Computed values

HfTiSe4 (space group P-4m2, No. 115) / PBE / E_form -0.88 eV per atom
Ni (nickel), +0.8% uniaxial deformation along [001] / PBE / calculated E_gap 0.00 eV [experiment: unstrained Ni (Fm-3m): band gap = 0 eV (a metal, no gap)]
Os3NiSb3As5 (space group Pm) / PBE / calculated E_gap 0.00 eV
Mo3ReS8 (space group P-6m2, No. 187) / PBE+D3(BJ) / lattice constant a 3.145 angstrom / unit-cell edge length c 23.97 angstrom / density ρ 5.907 g/cm³ / ⟨d_NN⟩ 2.398 angstrom / distance from rhenium to the closest atom in its first coordination shell 2.395 angstrom / longest Re–neighbour distance in the first coordination sphere 2.395 angstrom
B13C2 (space group R-3m, No. 166), biaxially strained by +1.5% in the (10-10) plane, cell otherwise fixed / PBEsol / mean density of states in a window of roughly ±0.4 eV centred on E_F 0.209 states/eV per atom
TaWTe4, atomically thin sheet / PBEsol / mean density of states in a window of roughly ±0.2 eV centred on E_F 0.658 states/eV per atom
Ga2AlAs3 (space group P3m1, No. 156), P3m1 ordering, 33% unlike pairs / HSE06@PBE / calculated E_gap 1.16 eV
Fe2PdNi (space group P3m1, No. 156), P = 10 GPa / PBEsol / mean density of states in a window of roughly ±0.2 eV centred on E_F 0.954 states/eV per atom / Fermi velocity averaged over the Fermi surface 2.951 10⁵ m/s / spin polarisation near the Fermi level -56.13 %
IrAl3 (space group Pm-3m) / PET-OMAD-S (machine-learned potential) / Θ_D (elastic) 329.1 K
CdHgSeTe (space group Pmm2, No. 25) / PBE (remark: without LO-TO splitting) / highest phonon wavenumber at q = 0 (without LO–TO splitting) 157 cm-1
HfGe2SiO8 (space group Pmmm, No. 47) / PBEsol / E_form -2.37 eV per atom
ThSi2 (thorium disilicide) (space group I41/amd, No. 141) / r²SCAN / mean density of states in a window of roughly ±0.2 eV centred on E_F 0.652 states/eV per atom
Zr2Co2AsSb (space group R3m) / PBE / incompressibility 142 GPa
Mo4AlSe8 (space group F-43m, No. 216), initially F-43m / PBEsol (remark: doubtful: it includes the strain energy of another functional's geometry) / E_form -0.64 eV per atom
W2SSeTe2 (space group P3m1, No. 156), biaxially strained by +3% in the (0001) plane, cell otherwise fixed / rev-vdW-DF2 / elastic strain energy 23.38 meV/atom / mean in-plane stress σ_∥ (positive = tensile) 5.370 GPa
SnGe3Te4 (space group C2/m, No. 12) / GLLB-SC / calculated E_gap 0.57 eV
Ga2AlN3 (space group P63mc, No. 186) / PBEsol / harmonic average of the effective mass of holes over crystal directions 0.583 m_e
PbZrO3 (lead zirconate) (space group P4mm, No. 99) / rev-vdW-DF2 (remark: without LO-TO splitting) / highest phonon wavenumber at q = 0 (without LO–TO splitting) 548 cm-1
PbGe7 (space group P3m1, No. 156) / PET-OMAD-S (machine-learned potential) (remark: without LO-TO splitting) / highest phonon wavenumber at q = 0 (without LO–TO splitting) 267 cm-1
ZrSSe, atomically thin sheet, biaxial strain ε_∥ = +1% / PBE / harmonic average of the effective mass of holes over crystal directions 0.204 m_e
Fe2CoPd5 (space group P4/mmm, No. 123) / EAM (force field) (remark: without LO-TO splitting) / highest phonon wavenumber at q = 0 (without LO–TO splitting) 240 cm-1
Bi2Te3 (space group R-3m), +1.6% biaxial strain in the (0001) plane / PET-OMAD-S+D3(BJ) (machine-learned potential) / elastic strain energy 1.835 meV/atom / mean in-plane stress σ_∥ (positive = tensile) 0.568 GPa
CdZnPbO4 (space group Pmma) / MACE-MPA-0+D3(BJ) (machine-learned potential) / volume per atom 13.8 Å^3/atom
SnCdO2 (space group P4mm, No. 99) / PBE+D3(BJ) / average electron effective mass 0.36 m_e